When an O atom (bonded to 1 In, 1 Ga and 1 Zn; 2.85 Å from the defect) at an O vacancy holding one H (charge +1; as H on metal; the missing O was bonded to 1 In, 1 Ga and 2 Zn; nearest metals Ga at 1.9 Å, Zn at 2.4 Å, Zn at 2.5 Å, In at 2.8 Å and Ga at 3.3 Å) in amorphous phase of InGaZnO$_{4}$ (270 K/ps quench) is calculated with r²SCAN (remark: such values missed their lab check; a learned potential made the glass), the ¹⁷O quadrupole coupling C_Q (eQV_zz/h) is 5.11 MHz and the electric-field-gradient (EFG) asymmetry η is 0.59.